DFT results

Calculations on the reaction EtSH → SEt* + H* (by S-H scission, opening one of the surface's Si-O bonds; EtSH = ethanethiol) on amorphous SiO2 with 4.1 OH per nm² (1.45 nm² cell) with optB88-vdW//r2SCAN+rVV10 (remark: not checked against measurements; one patch of a glass that a learned potential made; the slab has a lower form) yield a reaction energy (from the separated reactants to the adsorbed products) of -0.06 eV.